{"formula": "SiO2(101) (α-cristobalite, single SiOH: 4.9 nm⁻²)", "case": "Te atom (in C5H14OSbSiTe; bonded to Si and Sb) of the adsorbed product of the step O-Sb(OEt)2* + Te(SiMe3)2 → O-Sb(OEt)(Te(SiMe3))* + SiMe3(OEt) (earlier: Sb(OEt)3 binds at O-H and loses OEt as EtOH), surface coverage 0.61 nm⁻²", "xc": "PBEsol ΔSCF on r²SCAN+rVV10 geometries", "remark": "its lab check passed, but had no case like this; its calibration, in a metal, may not carry over; the product may have lower forms; less sure, as electrons probably drifted into a level that the hole pulls down", "core-level Te 3d5/2 binding energy (from the vacuum level of the adsorbate-free surface, calibrated to one measured line) [eV]": 578.42}